r2SCAN+rVV10 predicts that Pt(MeCp)Me3 adsorbed on bare NiAl(110) (molecular adsorption, coverage 1.08 nm⁻²) has an E$_{def}$(surface) of 0.00 eV, an adsorbate distortion energy of 0.01 eV, an adsorbate-surface interaction energy E$_{int}$ at the adsorbed geometry of -0.71 eV and an adsorption energy contribution from nonlocal vdW correlation of -0.47 eV.
r2SCAN+rVV10 gives MeSH adsorbed on hydroxylated α-Al2O3(0001), with 15.3 bridging OH per nm² (molecular adsorption, coverage 0.73 nm⁻²) an E$_{def}$(surface) of 0.03 eV, an adsorbate distortion energy of 0.01 eV, an adsorbate-surface interaction energy E$_{int}$ at the adsorbed geometry of -0.53 eV, an adsorption energy contribution from nonlocal vdW correlation of -0.19 eV, a ΔZPE_ads of 0.04 eV and a highest harmonic wavenumber of the adsorbate of 3138 cm-1.
r2SCAN+rVV10 predicts that PO(OMe)3 adsorbed on bare Cu(111) (coverage 1.14 per nm², intact) has an E$_{def}$(surface) of 0.05 eV, an adsorbate distortion energy of 0.14 eV, an adsorbate-surface interaction energy E$_{int}$ at the adsorbed geometry of -1.24 eV and an adsorption energy contribution from nonlocal vdW correlation of -0.55 eV.
r2SCAN+rVV10 gives CH$_4$ on bare C-type (bixbyite) In$_2$O$_3$(111) (molecular adsorption, coverage 0.56 nm⁻²) an E$_{def}$(surface) of 0.00 eV, an adsorbate distortion energy of 0.00 eV, an adsorbate-surface interaction energy E$_{int}$ at the adsorbed geometry of -0.32 eV, an adsorption energy contribution from nonlocal vdW correlation of -0.14 eV, a ΔZPE_ads of 0.03 eV and a highest harmonic wavenumber of the adsorbate of 3141 cm-1.
r2SCAN+rVV10 gives hydrogen adatom on the clean GaN (10$\bar{1}$0) surface (surface concentration 1.01E14 cm-2) an E$_{def}$(surface) of 0.95 eV, an adsorbate-surface interaction energy E$_{int}$ at the adsorbed geometry of -4.03 eV, an adsorption energy contribution from nonlocal vdW correlation of -0.03 eV, a ΔZPE_ads of 0.32 eV and a highest harmonic wavenumber of the adsorbate of 3344 cm-1.
r2SCAN+rVV10 predicts that MgCp2 adsorbed on bare Pt(111) (molecular adsorption, coverage 0.94 nm⁻²) (remark: partly dissociated, with a bond stretched by over 18%) has an E$_{def}$(surface) of 0.29 eV, an adsorbate distortion energy of 3.79 eV, an adsorbate-surface interaction energy E$_{int}$ at the adsorbed geometry of -6.64 eV and an adsorption energy contribution from nonlocal vdW correlation of -0.94 eV.
r2SCAN+rVV10 gives TiCl4 adsorbed on fluorinated bixbyite Y2O3(111), with 9.3 F per nm² (coverage 0.52 per nm², intact) (remark: one of several forms of this termination) an E$_{def}$(surface) of 1.71 eV, an adsorbate distortion energy of 2.67 eV, an adsorbate-surface interaction energy E$_{int}$ at the adsorbed geometry of -6.87 eV, an adsorption energy contribution from nonlocal vdW correlation of -0.49 eV, a ΔZPE_ads of 0.03 eV and a highest harmonic wavenumber of the adsorbate of 789 cm-1.
r2SCAN+rVV10 gives N$_2$O on clean Ge(100)-p(2×2) with buckled dimers (molecular adsorption, coverage 0.78 nm⁻²) (remark: at best metastable, as a reacted form is lower in r2SCAN+rVV10) an E$_{def}$(surface) of 0.00 eV, an adsorbate distortion energy of 0.00 eV, an adsorbate-surface interaction energy E$_{int}$ at the adsorbed geometry of -0.27 eV, an adsorption energy contribution from nonlocal vdW correlation of -0.14 eV, a ΔZPE_ads of 0.01 eV and a highest harmonic wavenumber of the adsorbate of 2329 cm-1.
r2SCAN+rVV10 gives trifluoroacetylacetone (enol) adsorbed on Ru(0001), with a quarter layer of O in hcp hollows (2×2) (coverage 0.99 per nm², intact) an E$_{def}$(surface) of 0.26 eV, an adsorbate distortion energy of 2.38 eV, an adsorbate-surface interaction energy E$_{int}$ at the adsorbed geometry of -4.10 eV and an adsorption energy contribution from nonlocal vdW correlation of -0.83 eV.
r2SCAN+rVV10 predicts that MoF$_6$ on clean Ir(111) (molecular adsorption, coverage 0.98 nm⁻²) (remark: partly dissociated, with a bond stretched by over 18%) has an E$_{def}$(surface) of 0.25 eV, an adsorbate distortion energy of 5.49 eV, an adsorbate-surface interaction energy E$_{int}$ at the adsorbed geometry of -6.73 eV and an adsorption energy contribution from nonlocal vdW correlation of -0.60 eV.
r2SCAN+rVV10 predicts that NH$_2$ on O-precovered Mo(110) (half monolayer, threefold hollows, 2×1 periodicity) (molecular adsorption, coverage 0.89 nm⁻²) has an E$_{def}$(surface) of 0.25 eV, an adsorbate distortion energy of 0.02 eV, an adsorbate-surface interaction energy E$_{int}$ at the adsorbed geometry of -3.80 eV, an adsorption energy contribution from nonlocal vdW correlation of -0.19 eV, a ΔZPE_ads of 0.20 eV and a highest harmonic wavenumber of the adsorbate of 3486 cm-1.
r2SCAN+rVV10 predicts that Ta(NMe2)5 adsorbed on bare CoSi2(111), ending in a Si-Co-Si trilayer (molecular adsorption, coverage 0.91 nm⁻²) (remark: at best metastable, as a reacted form is lower in r2SCAN+rVV10) has an E$_{def}$(surface) of 0.18 eV, an adsorbate distortion energy of 1.71 eV, an adsorbate-surface interaction energy E$_{int}$ at the adsorbed geometry of -2.94 eV and an adsorption energy contribution from nonlocal vdW correlation of -1.00 eV.
r2SCAN+rVV10 predicts that 1,2,4-triazole adsorbed on β-Si3N4(0001) with 6.0 NH2 and 6.0 NH per nm² (molecular adsorption, coverage 0.67 nm⁻²) has an E$_{def}$(surface) of 0.14 eV, an adsorbate distortion energy of 0.05 eV, an adsorbate-surface interaction energy E$_{int}$ at the adsorbed geometry of -0.89 eV and an adsorption energy contribution from nonlocal vdW correlation of -0.22 eV.
r2SCAN+rVV10 gives SO$_2$ adsorbed on a bare NiSi(010) slab, Pnma convention with the shortest lattice constant along b (molecular adsorption, coverage 0.89 nm⁻²) (remark: the thin slab distorts; the surface is metastable, as it has a lower form) an E$_{def}$(surface) of 0.42 eV, an adsorbate distortion energy of 1.87 eV, an adsorbate-surface interaction energy E$_{int}$ at the adsorbed geometry of -5.72 eV, an adsorption energy contribution from nonlocal vdW correlation of -0.29 eV, a ΔZPE_ads of 0.04 eV and a highest harmonic wavenumber of the adsorbate of 757 cm-1.
r2SCAN+rVV10 gives HI on Si(100)(2×1) with a single OH and a single H on each dimer, the OH groups aligned on one side of the row (molecular adsorption, coverage 0.85 nm⁻²) (remark: at best metastable, as a reacted form is lower in r2SCAN+rVV10) an E$_{def}$(surface) of 0.05 eV, an adsorbate distortion energy of 0.00 eV, an adsorbate-surface interaction energy E$_{int}$ at the adsorbed geometry of -0.36 eV, an adsorption energy contribution from nonlocal vdW correlation of -0.15 eV, a ΔZPE_ads of 0.04 eV and a highest harmonic wavenumber of the adsorbate of 2269 cm-1.
r2SCAN+rVV10 predicts that MoF$_6$ on freestanding 1L-MoS$_2$ (molecular adsorption, coverage 0.72 nm⁻²) (remark: the gap nearly closes, so it's sensitive to the cell and method) has an E$_{def}$(surface) of 0.00 eV, an adsorbate distortion energy of 0.00 eV, an adsorbate-surface interaction energy E$_{int}$ at the adsorbed geometry of -0.32 eV and an adsorption energy contribution from nonlocal vdW correlation of -0.23 eV.